According to DFT-HSE06, neutral Sb<sub>Sc</sub> in K<sub>2</sub>ScSbTe<sub>4</sub> (P2/m) (32-atom cell, from the pure elements) (remark: doubtful: it includes the strain energy of another functional's geometry) has an energy of formation of 3.56 eV. According to DFT-HSE06, neutral V<sub>Ga</sub> (site 4 of 5) in a sheet of InGa<sub>5</sub>TeSe<sub>5</sub> (36-atom cell, from the pure elements) (remark: doubtful: it includes the strain energy of another functional's geometry) has an energy of formation of 3.35 eV.